Simulation summary

HSE06 ΔSCF on r²SCAN+rVV10 geometries run on bare GaN (101̄0) substrate, F atom (bonded to W; F-W 1.84 Å; one of 2 alike) of intact adsorbed WF6, coverage 1.01 per nm² (remark: not checked against measurements; partly dissociated, with a bond stretched by over 18%; less sure, as electrons probably drifted into a level that the hole pulls down) finished: F 1s BE shift (reference: F attached to W in WF₆ vapor) = -3.17 eV
r²SCAN with half a core hole run on a-InGaZnO (In:Ga:Zn = 3:2:1), O atom (of a hydroxyl; neighbours Ga at 2.02 Å (which has 5 O), In at 2.17 Å (6 O), In at 2.21 Å (6 O); H at 0.994 Å; 0.99 Å from the defect) at interstitial H (charge +1; as a hydroxyl; nearest metals Ga at 2.4 Å, Ga at 2.6 Å, Ga at 2.6 Å, In at 2.6 Å and In at 2.9 Å) (remark: such values missed their lab check; a learned potential made the glass) finished: O K-edge absorption onset shift relative to the same atom without the defect = 2.20 eV, change in oxygen K-edge X-ray absorption centroid energy from that of the same atom without the defect = 1.73 eV
dielectric-dependent range-separated hybrid r²SCAN run on Ti_W in free-standing monolayer 2H-WS₂ under 2% biaxial tensile strain (remark: such values missed their lab check) finished: acceptor ionization energy (0/−) = 1.06 eV, (0/−) CTL below the CBM = 1.36 eV, (0/-1) charge transition level relative to the vacuum level = -5.26 eV, (−/2−) CTL above the VBM = 2.13 eV, (−/2−) CTL below the CBM = 0.29 eV, (-1/-2) charge transition level relative to the vacuum level = -4.19 eV
r²SCAN + one-dimensional multiphonon theory with HSE06 coupling run on B1 MgO, rhodium substitutional on magnesium (Rh_Mg), net spin 0 μB at charge +1 and 1 μB at charge 0 (remark: from an extrapolated curve; other routes probably dominate; depends on where the coupling is taken; such values missed their lab check badly, and real capture can be far faster) finished: direct multiphonon-emission cross section for conduction-band electron capture at 300 K, q = +1 = 1.2e-15 cm²
r²SCAN on HSE06 geometries run on 3C-SiC (F-43m), B on C's site next to B on C's site, 3C polytype, charge -1, spin 1/2, about C2v symmetry, nucleus: C with 4 Si at 1.87 to 1.90 Å, 3.11 Å from the atom with the most spin, mean of 4 alike finished: net spin within the atom's Voronoi cell = 0.009 electrons
PBEsol at r²SCAN's lattice run on o-HfO₂ (Pca2₁), strontium substitutional on hafnium next to hydrogen at an interstitial site (Sr_Hf–Hᵢ), charge -1, C1 symmetry (remark: the structure may be metastable in r2SCAN) finished: H-O bond distance at the defect site = 0.989 angstrom, H...O separation between the hydrogen of the defect and the closest acceptor it points towards = 2.035 angstrom
r2SCAN meta-GGA run on HfAu3 (Pmmn), with the a axis shorter than b (remark: not checked against measurements) finished: dimensionless electron–phonon coupling λ_el-ph = 0.387, a-axis transport EPC constant = 0.390, λ_tr along the b axis = 0.433, transport electron-phonon coupling constant λ_tr along c = 0.414, logarithmic average phonon frequency ω_log = 9.09 meV
r2SCAN meta-GGA run on zinc blende GaAs (F4̄3m), nitrogen substitutional on arsenic next to a missing arsenic atom (N_As–v_As), charge +3, Cs symmetry, local vibrational mode: the 2nd highest of 3 finished: fraction of the mode's kinetic energy localized on the defect's N atom = 0.94, angle of the mode eigenvector to a ⟨110⟩ axis at the defect's nitrogen atom = 0 degrees
r²SCAN molecular dynamics run on Si₂N₂O, recoil event initiated on the nitrogen sublattice, sinoite structure, axes c < b < a, bonded to 3 Si, 200-atom cell at 0 K, kicked along [-0.17 1 -0.64], 54° from pointing at a bonded neighbour, on a line that passes 1.4 Å from the Si atom 1.0 Å ahead, one trajectory after a recoil of 17.2 eV finished: potential energy relative to the perfect crystal at 2.92 fs = 2.76 eV, potential energy relative to the perfect crystal at 3.66 fs = 3.86 eV, potential energy relative to the perfect crystal at 5.18 fs = 5.97 eV, potential energy relative to the perfect crystal at 7.68 fs = 8.29 eV, potential energy relative to the perfect crystal at 11.63 fs = 10.61 eV, potential energy relative to the perfect crystal at 18.15 fs = 12.61 eV
PBEsol ΔSCF on r²SCAN+rVV10 geometries run on α-cristobalite SiO₂ (101) with silanol number α_OH = 4.9 nm⁻² (single silanols), Al atom (in C2H6AlO; bonded to O and C, and to 2 O of the surface) of the adsorbed product of the step O-AlMe2* + N2O → O-AlMe(OMe)* + N2 (earlier: AlMe3 monomer binds at O-H and loses Me as CH4), coverage 0.61 per nm² (remark: not checked against measurements; the product may have lower forms) finished: Al 2p3/2 XPS binding energy relative to that of Al with 3 C neighbours in trimethylaluminium vapour = 0.09 eV
HSE06 on r²SCAN geometries run on a-InGaZnO (In:Ga:Zn = 2:3:1), O atom (bonded to 1 In and 2 Ga at 1.85 to 2.27 Å), defect-free, quenched sample 3 (remark: such values missed their lab check; a learned potential made the glass) finished: ¹⁷O quadrupole coupling constant (C_Q) = 5.66 MHz
r2SCAN meta-GGA run on a-InGaZnO₄ (cooling rate 3 K/ps), In atom (bonded to 6 O; 3.71 Å from the defect) at an O vacancy holding one H (charge -1; as H on metal; the missing O was bonded to 2 Ga and 2 Zn; nearest metals Ga at 1.6 Å, Zn at 1.7 Å, Zn at 2.0 Å, Ga at 2.5 Å and Zn at 3.4 Å) (remark: not checked against measurements; a learned potential made the glass; it may ionize in a larger cell; metals trap two of the electrons, and in HSE06 such forms are almost never as stable as charge +1; without the cell's charged background, about 0.2 eV higher per unit of positive charge; with the core hole its sign may differ) finished: initial-state ΔBE(In 1s) vs. the In mean in the defect-free film = 0.11 eV, defect-induced initial-state shift in the In 1s binding energy of the same atom = -0.14 eV